First-principles data

We ran Boltzmann equation in r²SCAN+rVV10 on Zn4TeS3 [R3m] and found that its share of the lattice thermal conductivity that is tunnelling between modes at 300 K by the Boltzmann equation in r2SCAN is 2.00 %, its ratio of the best direction's lattice thermal conductivity to the worst's at 300 K by the Boltzmann equation in r2SCAN is 1.43, its lattice thermal conductivity in its worst direction at 300 K by the Boltzmann equation in r2SCAN is 8.93 W/(m K), its mean width of the phonons, as a share of their frequency, at 300 K by the Boltzmann equation in r2SCAN is 1.80 %, its mean lattice thermal conductivity at 300 K by the Boltzmann equation in r2SCAN is 11.49 W/(m K) and its mean lattice thermal conductivity in r2SCAN with dispersion forces at 300 K in grains of 20 nm is 2.66 W/(m K). We ran r²SCAN on the CoMn₃Si₄ (31̄2̄1) surface [No. 146] and found that its surface energy is 1.8 J/m2. When ordered Hg₀.₂₅Cd₀.₇₅Te [No. 215] is calculated with r²SCAN, the shear modulus is 14 GPa and the Young's modulus is 38 GPa. As measured, ZnO (P63mc) has a refractive index of 2.02 (average, white pigment) and a size of the birefringence of 0.016 (hexagonal, at 589 nm). When wurtzite zinc oxide is calculated with HSE06, on the structure from B3LYP, of the electrons alone, at long wavelengths, the refractive index in HSE06 is 1.941 and the birefringence in HSE06 is 0.015. Experimentally, Cu2CdSnS4 (I-42m) has a density of 4.75 g/cm³ (tetragonal, experimental). When stannite copper cadmium tin sulfide is calculated with r²SCAN, the density is 4.76 g/cm³, the energy above competing phases is 6 meV/atom and the cohesive energy is 3.52 eV/atom. When AlCaSiH [No. 156] is calculated with r²SCAN, the lattice thermal conductivity in its best direction at 300 K by the Boltzmann equation in r2SCAN is 9.30 W/(m K). We ran r²SCAN on Yb2ZnSe4 [Fd-3m] (remark: without scattering by electrons or spins) and found that its lattice thermal conductivity along a at 300 K by the Boltzmann equation in r2SCAN is 4.47 W/(m K), its lattice thermal conductivity along b at 300 K by the Boltzmann equation in r2SCAN is 4.47 W/(m K), its lattice thermal conductivity along c at 300 K by the Boltzmann equation in r2SCAN is 4.47 W/(m K), its mean lattice thermal conductivity with one isotope of each element at 300 K by the Boltzmann equation in r2SCAN is 4.52 W/(m K) and its lattice thermal conductivity in its best direction at 300 K by the Boltzmann equation in r2SCAN is 4.47 W/(m K). We ran PBEsol with the coupling to phonons on Cu₂Ni₅Nb [No. 139] and found that its Sommerfeld coefficient γ is 7.31 mJ/(mol K²). We ran strained cells' stresses (r²SCAN+rVV10) on Sn2SeS [P21/m] (temperature: 600, bands: hse06, carriers: holes, doping: 19) and found that its longitudinal modulus, as AMSET was given it is 59 GPa. When thortveitite-type cadmium pyroarsenate is calculated with HSE, the computed least direct gap is 4.18 eV and the computed band gap with spin-orbit coupling is 3.69 eV. When Nb₄BaK₃O₁₂ [No. 229] is calculated with G0W0@r²SCAN, the lifetime of electrons at 2 eV by G0W0 is 1.55 fs, the inelastic mean free path of electrons at 2 eV by G0W0 is 0.7 nm and the inelastic mean free path of electrons at 5 eV by G0W0 is 1.6 nm. We ran r²SCAN+rVV10 on the ThSmN₂ (101̄7) surface [No. 166] and found that its surface energy is 1.6 J/m2.